Simulation summary

a shorted capacitor of polar (Pca21) Hf0.5Zr0.5O2 (001) between O-ended RuO2(100) electrodes, 8 cation planes thick, ordered alloy, rutile RuO2 strained to fit the film, abrupt single-domain model, polarization counted from cubic fluorite, with 1/2 O added and 1/2 H added for each outermost cation at its top interface / TASK on r²SCAN+rVV10 geometries (remark: not checked against measurements; sensitive to spin) / Δ[(φ_n,top + φ_n,bottom)/2] between polarization states (up − down) 0.86 eV
a shorted capacitor of polar (Pca21) ZrO2 (001) between Mo(110) electrodes, 8 cation planes thick, bcc Mo strained to fit the film, abrupt single-domain model, polarization counted from cubic fluorite, with 1 O added for each outermost cation at its top interface, polarized toward the top interface, planes counted from the interface that the polarization points away from / r²SCAN+rVV10 (remark: not checked against measurements) / DOS(E_F) of cation plane 1 0.085 per eV per cation / DOS(E_F) of cation plane 2 0.0045 per eV per cation / DOS(E_F) of cation plane 3 0.00027 per eV per cation / DOS(E_F) of cation plane 4 2.7e-05 per eV per cation / DOS(E_F) of cation plane 5 2.1e-05 per eV per cation / DOS(E_F) of cation plane 6 0.00026 per eV per cation
OH-terminated anatase TiO2(001) (4.7 terminal OH nm⁻²), O atom (in C11H19O2Ti; bonded to C and Ti) of the adsorbed product of the step O-Ti(C5Me5)(OMe)2* + H2O → O-Ti(C5Me5)(OH)(OMe)* + MeOH (earlier: Ti(C5Me5)(OMe)3 binds at O-H and loses OMe as MeOH), surface coverage 0.78 nm⁻² / r²SCAN+rVV10 (remark: the real surface's full reconstruction is left out; the product may have lower forms) / r(O-C) 1.40 Å / r(O-Ti) 1.78 Å / height above the topmost non-hydrogen atom of the adsorbate-free surface 1.5 Å
O diffusion along the (21-31) twin boundary in hcp Ru / DFT-PBEsol (remark: the same calculation in r2SCAN missed its lab check) / O interstitial migration barrier along [-12-1-3] 0.58 eV / migration barrier of the interstitial O (in the plane, perpendicular to [-12-1-3]) 1.75 eV